Calculated properties

| Compound | System | Functional | Remark | Energy relative to the wurtzite phase [meV per formula unit] |
|---|---|---|---|---|
| planar-constrained hexagonal h-Al0.83Sc0.17N with 12.5% of the cations replaced by In | cell and ions relaxed to zero stress, single Al34Sc8In6N48 SQS cell | PBEsol | not checked against measurements | 159.4 |
| zinc blende Al0.75Sc0.25N with In on 8.33% of the cation sites | stress-free, one quasi-random Al32Sc12In4N48 cell | r2SCAN | not checked against measurements | 90.8 |
| sphalerite-structure GaN:(Mg,Hf) with 25 at.% Mg and 25 at.% Hf relative to all cations | cell and ions relaxed to zero stress, single Ga24Mg12Hf12N48 SQS cell | r2SCAN+rVV10 | not checked against measurements | 57.5 |
| Ca-V co-doped h-BN-like AlN (16.7% Ca, 8.33% V of cation sites), constrained to be planar | cell and ions relaxed to zero stress, single Al36Ca8V4N48 SQS cell | HSE06 on r2SCAN+rVV10 geometries | not checked against measurements | 238.5 |
| oxygen-substituted layered hexagonal GaN, held flat, with O on 6.25% of anion sites and charge-compensating vacancies on 2.08% of cation sites | fully relaxed Ga47N45O3 supercell | r2SCAN | not checked against measurements | 456.7 |
| zinc blende Al0.75Sc0.25N with Ti on 12.5% of the cation sites and compensating vacancies on 4.17% of the cation sites | stress-free, one quasi-random Al28Sc12Ti6N48 cell | HSE06 on r2SCAN+rVV10 geometries | not checked against measurements | 116.6 |
| nitrogen-deficient layered hexagonal Al0.75Sc0.25N (no buckling allowed) with Ca at a cation fraction of 18.8% compensated by vacancies at 6.25% of the nitrogen positions | cell and ions relaxed to zero stress, single Al27Sc12Ca9N45 SQS cell | HSE06 on r2SCAN+rVV10 geometries | not checked against measurements | 26.2 |
| Zn-Si co-doped h-BN-like AlN (16.7% Zn, 16.7% Si of cation sites), constrained to be planar | cell and ions relaxed to zero stress, single Al32Zn8Si8N48 SQS cell | r2SCAN | not checked against measurements | 342.3 |
| sphalerite-structure GaN:(Zn,Nb) with 16.7 at.% Zn and 8.33 at.% Nb relative to all cations | cell and ions relaxed to zero stress, single Ga36Zn8Nb4N48 SQS cell | LDA | not checked against measurements | 56.2 |
| rock salt GaN with compensating vacancies on 2.08% of the cation sites and compensating vacancies on 2.08% of the N sites | fully relaxed Ga47N47 supercell | r2SCAN | the same calculation in r2SCAN+rVV10 missed its lab check | 833.2 |
| layered hexagonal (held flat) Al0.75Sc0.25N with Y on 16.7% of the cation sites | stress-free, one quasi-random Al28Sc12Y8N48 cell | LDA | not checked against measurements | 74.9 |
| halite-type Ga0.75Sc0.25N with indium replacing 12.5% of the host cations | cell and ions relaxed to zero stress, single Ga30Sc12In6N48 SQS cell | r2SCAN+rVV10 | this method missed its lab check | 437.4 |
| Mg/Zr co-doped rocksalt AlN with 8.33% Mg and 8.33% Zr on the cation sites | cell and ions relaxed to zero stress, single Al40Mg4Zr4N48 SQS cell | LDA | the same calculation in r2SCAN+rVV10 missed its lab check | 122.6 |
| zinc blende GaN with Sc on 29.2% of the cation sites | stress-free, one quasi-random Ga34Sc14N48 cell | HSE06 on r2SCAN+rVV10 geometries | not checked against measurements | 61.0 |
| planar-constrained hexagonal h-AlN with 16.7% of the cations replaced by Gd | cell and ions relaxed to zero stress, single Al40Gd8N48 SQS cell | PBEsol | not checked against measurements | 217.8 |
| zinc blende AlN doped with 12.5% Sc on the cation sites | cell and ions relaxed to zero stress, single Al42Sc6N48 SQS cell | LDA | not checked against measurements | 64.6 |